DFT results

ZrNi₆Zn (space group P-6m2, No. 187); SevenNet-l3i5 (machine-learned potential); G_VRH: 52.15 GPa; E_VRH: 143.0 GPa; elastic constant C11: 249.8 GPa; elastic constant C12: 158.0 GPa; elastic constant C13: 138.9 GPa; elastic constant C33: 292.9 GPa
RuMn2Al3 (space group P4/mmm); r²SCAN+SOC; N(E) within ~0.2 eV of EF: 0.565 states/eV per atom; largest atomic spin magnetic moment: 2.910 Bohr magnetons; maximum magnitude of the site-projected orbital moment: 0.023 Bohr magnetons
Sc3CoCu2 (space group P4/mmm); DFT-PBEsol; ρ_calc: 5.579 g/cc; ⟨dNN⟩: 2.731 Å; a-axis length: 3.154 Å; unit cell dimension c: 9.604 Å; Cu-site bond length averaged over the 14 nearest neighbours: 2.947 Å
MgSiAsP (space group C2, No. 5), C2 ordered phase; SCAN; ΔEf: -0.46 eV atom⁻¹